{"compound": "uncoated TiN(100) substrate", "system": "ordered monolayer of the thiol C11H25NS (R-SH → RS* + ½ H2, R = 11-aminoundecyl), surface density 3.74 molecules per nm², 1 in each cell", "method": "rev-vdW-DF2", "number of gauche defects in the tails [per cell]": 0, "mean number of adsorbate–substrate bonds [per molecule]": 2, "avg. bond length, adsorbate S to substrate Ti [angstrom]": 2.64}
{"compound": "Si-Ge bond breaking by HF(aq) in SiGe modeled as a Si(GeH₃)(OH)₂-GeH₃ cluster", "system": "2 extra explicit H2O, [etchant] = 1 M, associative pathway", "method": "ωB97M-V/SMD//B3LYP-D4", "remark": "this method missed its lab check; ωB97M-V's barriers for Ge and SiGe are far above those from measured etch rates", "largest free energy barrier at 25 °C measured from the reactants or any preceding minimum [kJ mol⁻¹]": 63.9, "base-10 logarithm of the per-bond Eyring rate in s⁻¹ at 25 °C and an etchant concentration of 1 mol L⁻¹": 1.6, "base-10 logarithm of the second-order rate constant per bond in L/(mol·s) from the Eyring equation at 25 °C and infinite dilution": 1.6}
{"compound": "the gas-phase ligand exchange InH(CH3)2 + SiH4 → InH2(CH3) + SiH3CH3", "method": "transition-state theory with Eckart tunneling on ωB97M-V//ωB97X-D3(BJ)", "remark": "not checked against measurements", "log10 of the bimolecular rate constant in cm³/(molecule·s) at 100 °C (high-pressure limit)": -31.7, "log10 of the bimolecular rate constant in cm³/(molecule·s) at 200 °C (high-pressure limit)": -27.8, "log10 of the bimolecular rate constant in cm³/(molecule·s) at 300 °C (high-pressure limit)": -25.3, "log10 of the bimolecular rate constant in cm³/(molecule·s) at 400 °C (high-pressure limit)": -23.5}
{"compound": "fluorinated β-Ga₂O₃(010) with 11.6 F/nm²", "system": "reaction Ga* + 3 F* + NH3(g) → Ga vacancy + GaF2(NH2)(g) + HF(g) at a top Ga atom (originally bonded to 3 F and 2 O), surface area of 1.37 nm² per cell", "method": "HSE06-D3(BJ)//r2SCAN+rVV10", "remark": "r2SCAN+rVV10 missed its lab check on which materials etch; the surface is metastable, as it has a lower form", "net reaction energy per atom removed [eV]": 4.55}
{"compound": "rutile GeO2 (P42/mnm) with Ta on 4.17% of the Ge sites (1.5×10²¹ cm⁻³)", "system": "periodic array of neutral dopants, at the undoped r2SCAN lattice, no spin-orbit coupling", "method": "HSE06 on r2SCAN geometries", "remark": "not checked against measurements", "ratio of doped to pristine conduction band velocity where E_F would lie with one electron per dopant, corrected for the array's zone folding": 0.94, "Bloch spectral weight of the unfolded CB where E_F would lie if each dopant donated one electron [%]": 95, "Ta character of the CB (at E_F for 1 e⁻ per dopant) [%]": 0.6, "contribution of the replaced host atom to the conduction band before doping, at the Fermi level for one electron per dopant [%]": 2.4}
{"compound": "free-standing (112) slab of tetragonal (P42/nmc) ZrO₂ with 8 cation layers", "system": "1 O replaced with 1 NH per face per 37 Å² surface unit cell, indices based on a 3.6 × 3.6 × 5.2 Å unit cell", "method": "HSE06 on r2SCAN+rVV10 geometries", "remark": "not checked against measurements; sensitive to the arrangement of H; the k-mesh can miss a band edge", "E_vac − E_CBM(bulk) averaged over both faces [eV]": 1.46}
{"compound": "polar orthorhombic (Pca21) Hf0.5Zr0.5O2 with Y on 12.5% of the cation sites and Mo on 6.25% of the cation sites", "system": "stress-free, one quasi-random Hf13Zr13Y4Mo2O64 cell, single domain, axis 1 the long one and 3 along the polarization as counted from fluorite", "method": "r2SCAN meta-GGA", "remark": "not checked against measurements", "piezoelectric coefficient e33 [C/m²]": -1.74, "piezoelectric coefficient e31 [C/m²]": -2.53, "piezoelectric coefficient e32 [C/m²]": -1.80, "piezoelectric coefficient e15 [C/m²]": -0.37, "piezoelectric coefficient e24 [C/m²]": 0.61}
{"compound": "vapor-phase conversion of WH₂Cl₃ and SiH₄ into WH₃Cl₂ and SiH₃Cl by exchange of ligands", "method": "r2SCAN-D4//ωB97X-D3(BJ)", "remark": "not checked against measurements; a structure keeps a stray imaginary mode; strong spin-orbit coupling is left out", "activation enthalpy ΔH‡ at 298 K for the doublet pathway from isolated reactants [kJ mol⁻¹]": 52.3}
{"compound": "hexagonal germanium dioxide", "system": "fluorine–yttrium defect pair (F_{O}–Y_{Ge}), charge -1, spin 1/2, about C1 symmetry, nucleus: O with 1 Ge at 1.69 Å and 1 Y at 2.09 Å, 3.38 Å from the atom with the most spin", "method": "HSE06 hybrid DFT", "remark": "this charge is never the stable one", "p-projected spin magnetization within the atom's PAW sphere [electrons]": 0.006}
{"compound": "Sb substituting for Si at the metastable form of the coincidence interface of Si-terminated NiSi2(111) with N-terminated TiN(111)", "system": "one solute atom per 0.88 nm², matched at 7:12 surface cells, rotated by 10.9°, TiN strained by -2.8% and -2.8%", "method": "DFT (PBEsol)", "remark": "not checked against measurements; an idealized interface, with no sites tried inside the TiN; the clean interface may be only metastable", "lowest segregation energy, referenced to a substitutional site in bulk NiSi₂ (negative values favour segregation) [eV]": -1.23}
{"compound": "c-boron nitride", "system": "carbon at the nitrogen position (C_{N}), μ_tot(q = 0) = 1 μB, μ_tot(q = -1) = 0 μB", "method": "r2SCAN meta-GGA", "remark": "such values missed their lab check", "effective phonon frequency ħΩ for charge state 0 in the 0/-1 configuration coordinate diagram [meV]": 95, "E_rel (q = -1, from the q = 0 geometry) [eV]": 0.65, "Huang–Rhys factor for lattice relaxation after the charge-state change 0 → -1, evaluated in charge state -1": 4.6, "effective phonon frequency ħΩ for charge state -1 in the 0/-1 configuration coordinate diagram [meV]": 138, "luminescence band width at 0 K for capture of an electron by the defect with charge 0 [eV]": 0.77}
{"compound": "monoclinic Hf₀.₅Zr₀.₅O₂ (P21/c) alloyed with Sc and W at 12.5% and 6.25% of the metal sites, respectively", "system": "stress-free, Hf₁₃Zr₁₃Sc₄W₂O₆₄ SQS supercell, one configuration", "method": "r2SCAN+rVV10", "effective coordination number of Sc": 6.6, "mean Sc bond length [angstrom]": 2.149, "effective coordination number of Hf": 6.7, "mean Hf bond length [angstrom]": 2.124, "effective coordination number of Zr": 6.6, "mean Zr bond length [angstrom]": 2.134}
{"compound": "amorphous SiO₂ with a surface OH density of 4.1 nm⁻²", "system": "band of the bend of CH bonded to two C and Ru (mixed with the C-C stretch of CH bonded to two C and Ru; the highest in wavenumber of 4 such; 2 modes per cell) at the reacting site before the step O-H* + O-Ru(C5H5)* → (O)2Ru* + CpH (earlier: RuCp2 binds at O-H and loses Cp as CpH), in-plane cell area of 1.5 nm²", "method": "r2SCAN+rVV10", "remark": "such values missed their lab check in r2SCAN+rVV10; one small patch, and a learned potential made the glass", "harmonic band position averaged over modes with intensities as weights [cm⁻¹]": 1420, "harmonic band position after H → D exchange [cm⁻¹]": 1301}
{"compound": "monolayer of AlGaSe₃ adopting the α-In₂Se₃ structure, layer sequence Se–Ga–Se–Al–Se from top to bottom", "system": "relaxed from a polar start, tetrahedral metal below and octahedral metal above", "method": "r2SCAN+rVV10", "remark": "not checked against measurements; another form is lower than the polar one", "calculated band gap E_g [eV]": 1.43}
{"compound": "amorphous indium-zinc oxide (1:5 In:Zn)", "system": "Zn atom (bonded to 4 O; 3.89 Å from the defect) at two interstitial H from a split H2 (charge 0; as one H on metal and a hydroxyl; the metals nearest to either H are Zn at 1.6 Å, Zn at 2.4 Å, Zn at 2.5 Å, In at 2.6 Å and In at 2.7 Å)", "method": "HSE06 on r2SCAN geometries", "remark": "such values missed their lab check; a learned potential made the glass; includes a lasting rearrangement of the glass; the sign means little, as η is near 1", "⁶⁷Zn C_Q [MHz]": 12.5}
{"compound": "wurtzite aluminum nitride", "system": "gallium–vacancy defect pair (Ga_{Al}–V_{N}), μ_tot(q = +2) = 1 μB, μ_tot(q = +1) = 0 μB", "method": "HISS", "remark": "such values missed their lab check", "luminescence band width at 0 K for capture of an electron by the defect with charge +2 [eV]": 0.54}
{"compound": "BAs (F-43m) with Se replacing 1.56% of the As atoms (5.7×10²⁰ cm⁻³)", "system": "without spin-orbit coupling, periodic arrangement of neutral dopant atoms, undoped bulk r2SCAN cell dimensions", "method": "HSE06 on r2SCAN geometries", "remark": "not checked against measurements", "ε_F − ε_c for the undoped host with a jellium background at matched electron concentration [eV]": 0.206}
{"compound": "HfO₂ (hafnium oxide)", "space_group": "Pca2₁", "system": "scandium–hydrogen defect pair (Sc_{Hf}–Hᵢ), charge -1, spin 1/2, about C1 symmetry, nucleus: H with 1 O at 1.03 Å, 2 Hf at 2.32 to 2.57 Å and 1 Sc at 2.39 Å, part of the defect and with the most spin", "method": "HSE06 hybrid DFT", "remark": "this charge is never the stable one; the electron may be partly the host's own", "isotropic component of the ¹H hyperfine tensor [MHz]": 17.2, "axial component b of the ¹H hyperfine tensor (with A∥ = a + 2b) [MHz]": 21.3, "spin density integrated over the atom's Voronoi cell [electrons]": 0.258, "s-projected spin magnetization within the atom's PAW sphere [electrons]": 0.006, "p-projected spin magnetization within the atom's PAW sphere [electrons]": 0.017}
{"compound": "interstitial B at the coincidence interface of Al₃Sc(111) with O-terminated α-quartz SiO₂(0001)", "system": "lowest-energy interstitial site, 1 solute per 0.87 nm², 3:4 surface-cell coincidence, twist 30°, SiO₂ strain 1.7% and 1.7%", "method": "r2SCAN meta-GGA", "remark": "not checked against measurements; an idealized interface, with no sites tried inside the SiO2; the partner has distorted; depends on the coverage, as the displaced atoms near their own image; may depend strongly on the coverage; a lower structure may exist", "segregation energy referenced to an interstitial site in bulk Al₃Sc (negative values favor segregation) [eV]": -1.99}
{"compound": "Ni GB diffusion in fcc Al (along the Σ3(112)[11̄0] STGB)", "method": "r2SCAN meta-GGA", "remark": "this method missed its lab check", "Q ∥ [11̄0] (incl. any defect formation) [eV]": 0.94}
{"compound": "elementary step Mo(PF₃)₆* → Mo(PF₃)₅* + PF₃* on the Si-terminated tetragonal MoSi₂(112) slab bearing 2.4 H per nm²", "system": "in-plane cell area 1.65 nm²", "method": "RPBE//rev-vdW-DF2", "E_TS relative to the gas-phase reactant [eV]": 1.87, "change in transition-state energy from the clean surface, with both energies relative to the gas [eV]": -0.09}
{"compound": "shorted metal-ferroelectric-metal structure of Pca2_1 Hf₀.₅Zr₀.₅O₂(001) with O-terminated RuO₂(100) as top and bottom electrodes", "system": "8 cation planes thick, ordered alloy, rutile RuO2 strained to fit the film, abrupt single-domain model, polarization counted from cubic fluorite, with 1/2 N added for each outermost cation at its top interface, polarized away from the top interface", "method": "LDA on r2SCAN+rVV10 geometries", "remark": "the same calculation in HSE06 missed its lab check; sensitive to spin", "electron barrier height for polarization directed away from the interface [eV]": 2.89, "electron Schottky barrier height with polarization pointing toward the interface [eV]": 1.66, "φ_Bp at the interface where P points from the electrode into the film [eV]": 1.08, "depth of the valence-band maximum below the electrode Fermi level (P toward the interface) [eV]": 2.30}
{"compound": "the gas-phase abstraction Ru(cymene)(tmm) + CH3 → Ru(cyclo[C(CH(CH2)(CH3))CHCHC(CH3)CHCH])(tmm) + CH4", "system": "cymene: p-cymene, tmm: trimethylenemethane", "method": "ωB97M-V//ωB97X-D3(BJ)", "remark": "this method missed its lab check on transition metals' reaction enthalpies", "ΔH_r(T = 298 K) [kJ mol⁻¹]": -15.4, "Δ_rG(100 °C, 1 bar) [kJ mol⁻¹]": -14.9, "Δ_rG(200 °C, 1 bar) [kJ mol⁻¹]": -14.8, "Δ_rG(300 °C, 1 bar) [kJ mol⁻¹]": -14.6, "Δ_rG(400 °C, 1 bar) [kJ mol⁻¹]": -14.4}
{"compound": "Al(N(CH3)2)2(acac) adsorbed on Al/Cu-terminated θ-CuAl2(101)", "system": "acac: acetylacetonate", "method": "detailed balance with unit sticking on optB88-vdW//rev-vdW-DF2", "remark": "the same calculation in rev-vdW-DF2 missed its lab check on binding energies", "log10(k_des/s⁻¹) at 200 °C": -2.9, "log10(k_des/s⁻¹) at 300 °C": 1.1, "log10(k_des/s⁻¹) at 400 °C": 3.9}